DFT results

tetragonal Ga5 Pt1 (I4/mcm)
functional: r2SCAN
mean Bader basin volume (Pt): 21.6 Å³
mean Bader basin volume (Ga): 16.2 Å³

hexagonal Cr4 Ni1 Ti9 (P6_3/mmc)
functional: r2SCAN
mean Bader basin volume (Ti): 13.6 Å³
mean Bader basin volume (Cr): 18.6 Å³
mean Bader basin volume (Ni): 21.8 Å³

Fe2HfSi (Fm-3m)
functional: r2SCAN
mean Bader basin volume (Fe): 12.4 Å³
mean Bader basin volume (Hf): 11.6 Å³
mean Bader basin volume (Si): 13.7 Å³

tetragonal Ag6 Ca1 Sn2 (P4/mmm)
functional: r2SCAN
mean Bader basin volume (Ca): 16.3 Å³
mean Bader basin volume (Ag): 19.8 Å³
mean Bader basin volume (Sn): 29.2 Å³

hexagonal Cr3 K1 Te3 (P6_3/m)
functional: r2SCAN
mean Bader basin volume (K): 22.4 Å³
mean Bader basin volume (Cr): 14.4 Å³
mean Bader basin volume (Te): 42.2 Å³

Rb2LiGdCl6 (Fm-3m)
functional: r2SCAN+rVV10
mean Bader basin volume (Rb): 29.2 Å³
mean Bader basin volume (Li): 3.5 Å³
mean Bader basin volume (Gd): 15.6 Å³
mean Bader basin volume (Cl): 32.7 Å³

trigonal C2 Nb1 P2 Ti3 (P3m1)
functional: r2SCAN
mean Bader basin volume (Ti): 8.7 Å³
mean Bader basin volume (Nb): 12.0 Å³
mean Bader basin volume (C): 13.2 Å³
mean Bader basin volume (P): 19.1 Å³

monoclinic Pa2 Rb1 Se6 Tl3 (C2/m)
functional: r2SCAN+rVV10
mean Bader basin volume (Rb): 26.9 Å³
mean Bader basin volume (Tl): 32.9 Å³
mean Bader basin volume (Pa): 22.1 Å³
mean Bader basin volume (Se): 35.2 Å³

orthorhombic Co1 Cu1 Sc1 (Imma)
functional: r2SCAN
mean Bader basin volume (Sc): 11.1 Å³
mean Bader basin volume (Co): 16.0 Å³
mean Bader basin volume (Cu): 15.4 Å³

rhombohedral Ag1 Au1 Ca4 Pd2 (R-3m)
functional: r2SCAN
mean Bader basin volume (Ca): 14.0 Å³
mean Bader basin volume (Pd): 31.8 Å³
mean Bader basin volume (Ag): 30.3 Å³
mean Bader basin volume (Au): 33.3 Å³

monoclinic Ac1 Cs1 Hg1 S3 (P2_1/m)
functional: r2SCAN+rVV10
mean Bader basin volume (Cs): 38.2 Å³
mean Bader basin volume (Hg): 23.6 Å³
mean Bader basin volume (Ac): 25.0 Å³
mean Bader basin volume (S): 34.7 Å³

monoclinic Ca6 In3 Zn1 (P2_1/m)
functional: r2SCAN
mean Bader basin volume (Ca): 17.3 Å³
mean Bader basin volume (Zn): 45.8 Å³
mean Bader basin volume (In): 48.0 Å³

tetragonal Al1 Cu2 Ge1 Te4 (I-42m)
functional: r2SCAN+rVV10
mean Bader basin volume (Cu): 16.9 Å³
mean Bader basin volume (Al): 8.8 Å³
mean Bader basin volume (Ge): 23.5 Å³
mean Bader basin volume (Te): 39.2 Å³

MgCdIn2Cl6 (P4mm)
functional: r2SCAN+rVV10
mean Bader basin volume (Mg): 5.4 Å³
mean Bader basin volume (Cd): 14.8 Å³
mean Bader basin volume (In): 31.6 Å³
mean Bader basin volume (Cl): 29.2 Å³

orthorhombic Fe1 Ni2 Pd5 (Pbam)
functional: r2SCAN
mean Bader basin volume (Fe): 10.3 Å³
mean Bader basin volume (Ni): 11.2 Å³
mean Bader basin volume (Pd): 15.3 Å³

orthorhombic Au2 In2 Sn1 (Cmcm)
functional: r2SCAN
mean Bader basin volume (Au): 26.5 Å³
mean Bader basin volume (In): 21.7 Å³
mean Bader basin volume (Sn): 25.4 Å³